Simulation summary

Formula & Symmetry & Case & Theory & Remark & Result \\
\hline
3C-GaP & - & Ga$_{P}$ defect, defect charge 0, total spin 1, approximate point group C3v & DD-PBE0 on HSE06 geometries & the ground state is unsure & spin population summed over all Ga atoms 1.26 electrons; spin population summed over all P atoms 0.73 electrons \\
hexagonal GaN & - & nearest-neighbor Li$_{Ga}$–In$_{Ga}$ pair, q = -1, S = 1/2, approximate Cs symmetry & DD-PBE0 on HSE06 geometries & - & spin population summed over all Ga atoms -0.02 electrons; spin population summed over all In atoms 0.00 electrons; spin population summed over all Li atoms 0.02 electrons; spin population summed over all N atoms 1.00 electrons \\
beta-Ga$_2$O$_3$ & - & nearest-neighbor Sn$_{Ga}$–Li$_{Ga}$ pair, charge +1, spin 1, on the Ga site with 4 O at a mean 1.84 Å and the Ga site with 6 O at a mean 2.00 Å, about Cs symmetry & PBEsol on HSE06 geometries & - & spin population summed over all Ga atoms -0.03 electrons; spin population summed over all Li atoms -0.01 electrons; spin population summed over all O atoms 2.04 electrons; spin population summed over all Sn atoms 0.00 electrons \\
InGaZnO$_{4}$ & P2/m, #10 & technetium at the gallium position, ordered Ga/Zn rows, net charge +1, S = 3/2 spin state, roughly Cs-symmetric & r²SCAN on HSE06 geometries & - & spin population summed over all Ga atoms 0.04 electrons; spin population summed over all In atoms 0.02 electrons; spin population summed over all O atoms 0.65 electrons; spin population summed over all Tc atoms 2.26 electrons; spin population summed over all Zn atoms 0.03 electrons \\
bixbyite In2O3 & Ia-3 & Ga on In's site next to N on O's site, charge +3, spin 1, on the In site with 6 O at a mean 2.19 Å, about C1 symmetry & r²SCAN on HSE06 geometries & the ground state is unsure & spin population summed over all Ga atoms 0.04 electrons; spin population summed over all In atoms 0.04 electrons; spin population summed over all N atoms 1.14 electrons; spin population summed over all O atoms 0.79 electrons \\
HfZrO4 & Pc & Ga on Hf's site next to interstitial H, polar orthorhombic phase, Hf and Zr in alternate (001) planes, charge +1, spin 1/2, about C1 symmetry & DD-PBE0 on HSE06 geometries & a lower, rearranged state exists & spin population summed over all Ga atoms 0.00 electrons; spin population summed over all H atoms 0.00 electrons; spin population summed over all Hf atoms -0.02 electrons; spin population summed over all O atoms 1.03 electrons; spin population summed over all Zr atoms -0.01 electrons \\
zinc blende Si$_{0.5}$Ge$_{0.5}$ & - & nearest-neighbor v$_{Si}$–Ga$_{Si}$ pair, chemically ordered alloy, defect charge 0, total spin 1/2, approximate point group C1 & r²SCAN on HSE06 geometries & - & spin population summed over all Ga atoms 0.00 electrons; spin population summed over all Ge atoms 0.66 electrons; spin population summed over all Si atoms 0.34 electrons \\
rutile GeO$_2$ & - & Ga$_{Ge}$ defect, q = 0, S = 1/2, approximate Cs symmetry & DD-PBE0 on HSE06 geometries & - & spin population summed over all Ga atoms -0.01 electrons; spin population summed over all Ge atoms -0.02 electrons; spin population summed over all O atoms 1.03 electrons \\